Calculated properties

AgCuGa2Se4 (I-4), at 6 GPa by HISS => wavenumber of the lowest-lying optical phonon at the Brillouin zone centre (negative if imaginary) 37.89 cm⁻¹
ordered Ga₀.₅Al₀.₅N (R3̄m, rhombohedral), +0.8% uniaxial strain along [11-20] by r²SCAN => wavenumber of the lowest-lying optical phonon at the Brillouin zone centre (negative if imaginary) 187.1 cm⁻¹, Tr(κL)/3 at 300 K 19.13 W/(m·K), phonon thermal conductivity κph in the plane normal to c at 300 K 18.94 W/(m·K), c-axis κ_lat at 300 K 19.50 W/(m·K), directionally averaged lattice thermal conductivity at 300 K without isotope scattering 19.27 W/(m·K)
SnCuSbTe (R3m, rhombohedral) by PET-MAD-S 1.6 (machine-learned potential) => wavenumber of the lowest-lying optical phonon at the Brillouin zone centre (negative if imaginary) 30.16 cm⁻¹
ordered CdS₀.₂₅Se₀.₅Te₀.₂₅ (Cmmm, orthorhombic) by PBEsol => wavenumber of the lowest-lying optical phonon at the Brillouin zone centre (negative if imaginary) -30.53 cm⁻¹
Cu₃AgNi (Imm2, orthorhombic), +3% biaxial strain in the (001) plane, other dimensions held by EAM (force field) => wavenumber of the lowest-lying optical phonon at the Brillouin zone centre (negative if imaginary) 79.14 cm⁻¹
SrGaAlTe4 (P4/nbm), on the lattice of BaGaAlTe4 by r²SCAN => wavenumber of the lowest-lying optical phonon at the Brillouin zone centre (negative if imaginary) 42.45 cm⁻¹, average high-frequency dielectric constant 6.540, direction-averaged n(0) 2.557
MgPbC₂O₆ (R3̄, rhombohedral) by HISS => wavenumber of the lowest-lying optical phonon at the Brillouin zone centre (negative if imaginary) 87.44 cm⁻¹
ordered GeS₀.₅Se₁.₅ (Cm, monoclinic), -1.2% biaxial strain in the (001) plane by rVV10 => wavenumber of the lowest-lying optical phonon at the Brillouin zone centre (negative if imaginary) 60.61 cm⁻¹